Simulation summary

| Crystal | System | Functional | Remark | (+1/0) charge transition level above the a-InGa3Zn2O8 VBM [eV] |
|---|---|---|---|---|
| interstitial hydrogen near the interface between amorphous HfO2 and the underlying amorphous InGa3Zn2O8 | site in a-InGa3Zn2O8 at 0.9 Å from interface no. 1, coordinated by 1 O in the +1 state and by 1 O in the -1 state | HISS | one site in one model; one charge is only metastable; includes a wider rearrangement of the stack; the H stays a proton, with its electrons on the stack's own atoms; the same calculation in HSE06 missed its lab check | 5.93 |